{"compound": "Ge(110), with one H on each top Ge atom", "system": "etch step (*Ge)(*GeH)2GeBr + HF(g) → (*Ge)(*GeH)GeBrF + *GeH2 (HF breaking the Ge-Ge chain bond), 1.36 nm² cell", "method": "rev-vdW-DF2//r²SCAN+rVV10", "remark": "not checked against measurements", "reactant adsorption energy (negative if bound) [eV]": -0.27, "relative energy of the product (separated reactants = 0) [eV]": 1.05, "reaction energy E_rxn of product formation at the best site located, referenced to infinitely separated reactants [eV]": 0.93}
{"compound": "single Si adatom on clean TiC(100)", "method": "RPBE", "remark": "the same calculation in r2SCAN+rVV10 missed its lab check on barriers", "adatom migration barrier for hopping in the most favourable direction [eV]": 0.184}
{"compound": "anatase TiO2 supercell of 12 formula units containing 4 V substituted for Ti and 1 Ti vacancy", "system": "space group P1, fully optimized lattice, most stable atomic arrangement found, axes referred to ideal anatase with a ≤ b", "method": "PBEsol", "remark": "the same calculation in r2SCAN+rVV10 missed its lab check; the cell is polar, so this may be a frozen ferroelectric's response", "ω_soft (E ∥ a) [cm⁻¹]": 67, "frequency of the b-polarised soft phonon [cm⁻¹]": 235, "soft-mode frequency ωs in the c direction [cm⁻¹]": 338, "proportion of the ionic dielectric response along a arising from the soft phonon": 0.39, "proportion of the ionic dielectric response along b arising from the soft phonon": 0.09, "soft-mode fraction of the ionic dielectric constant along c": 0.10}
{"compound": "reaction AlH3(N(CH3)3)* → AlH2(N(CH3)3)* + H* on Al/Ni-terminated NiAl(110) precovered with 2.1 PF3 per nm²", "system": "surface cell area 0.94 nm²", "method": "harmonic transition-state theory on rev-vdW-DF2", "remark": "this method missed its lab check on clean surfaces' barriers; may be too fast, as any rise to the separated fragments isn't counted", "lg(k_fwd/s⁻¹) at 200 °C": 12.0, "lg(k_fwd/s⁻¹) at 300 °C": 12.1, "lg(k_fwd/s⁻¹) at 400 °C": 12.2, "base-10 logarithm of the reaction probability per incident gas molecule at 300 °C, if not blocked by the layer": 0.0}
{"compound": "alpha-quartz SiO2", "space_group": "P3221", "system": "C on O's site next to Zr on Si's site, charge +1, spin 1/2, about C1 symmetry, nucleus: Si with 4 O at 1.59 to 1.65 Å, 2.73 Å from the atom with the most spin", "method": "PBEsol on HSE06 geometries", "remark": "a lower, rearranged state exists", "net spin within the atom's Voronoi cell [electrons]": 0.008}
{"compound": "(0001)-oriented hexagonal La2O3 with a hydroxylated surface carrying 10.0 OH sites per nm²", "system": "C atom (in C3H8AlO2; bonded to H, O and 2 C) of the adsorbed product of the step O-AlMe(OiPr)* + H2O → O-Al(OH)(OiPr)* + CH4 (earlier: AlMe2(OiPr) monomer binds at O-H and loses Me as CH4), areal coverage of 0.83 per square nanometer", "method": "r²SCAN ΔSCF on r²SCAN+rVV10 geometries", "remark": "its lab check passed, but had no case like this; one of several forms of this termination; the surface is metastable, as it has a lower form; the product may have lower forms; a little less sure, as it converged slowly", "C 1s core ionization energy (relative to the vacuum level of the surface with no adsorbate, calibrated using one experimental peak) [eV]": 290.47}
{"compound": "zinc-blende gallium antimonide", "system": "interstitial Cu atom, +1 charge state, 1 × 10²⁰ defects per cm³, excluding phonon scattering by free carriers", "method": "PBEsol (partly with r²SCAN force constants) + T-matrix and Boltzmann transport", "remark": "the same calculation in r2SCAN missed its lab check on dopants that give free carriers; the defect's scattering is probably a little low; the host's gap nearly or wholly closes in this functional", "mean phonon-defect scattering rate at 0.5 THz (force-constant perturbation only) [ns⁻¹]": 0.018, "mean phonon-defect scattering rate at 1 THz (force-constant perturbation only) [ns⁻¹]": 1.0, "mean phonon-defect scattering rate at 1.5 THz (force-constant perturbation only) [ns⁻¹]": 27, "mean phonon-defect scattering rate at 2 THz (force-constant perturbation only) [ns⁻¹]": 30, "mean phonon-defect scattering rate at 3 THz (force-constant perturbation only) [ns⁻¹]": 22}
{"compound": "cubic AlSb (aluminum antimonide)", "space_group": "F-43m, #216", "system": "carbon on the antimony sublattice at the Sb-core 30° Shockley partial dislocation, Burgers vector 1/6⟨112⟩, line along ⟨110⟩, glide plane (111), core structure: glide set, with its core atoms paired along the line, one defect per 17.5 Å of line", "method": "HSE06 on r²SCAN geometries", "remark": "not checked against measurements", "most stable charge state at the dislocation core with the Fermi level at mid-gap [e]": -1, "most stable charge state in the bulk with the Fermi level at mid-gap [e]": -1}